Q: What does HSE give for a Si dangling bond (backed by three C) with added SH near the interface of Al2O3 on 4H-SiC(0001) (0.9 Å deep in 4H-SiC, interface 1, Si-face (0001) 4H-SiC/Al2O3) (remark: one site in one model; a lower structure may be missing; the passivant also bonds to other atoms; the passivant doesn't stay bonded at the defect; the defect moves or rebonds away from this site; a nearby site is lower; a lower state of another sort isn't counted; its depth differs with its charge; this method missed its lab check)?
A: The E(+2/0) − EV in terms of the 4H-SiC valence band edge is 0.66 eV.

Q: What does TASK give for Si on C's site near the interface of nitrided SiO2 on the polar faces of 4H-SiC (0.7 Å into the 4H-SiC from interface 1, the Si face, (0001), of 4H-SiC against nitrided SiO2, at a site bonded to 4 Si) (remark: one site in one model; includes a wider rearrangement of the stack; the same calculation in HSE06 missed its lab check)?
A: The E(+1/0) − EV in terms of the 4H-SiC valence band edge is 1.10 eV.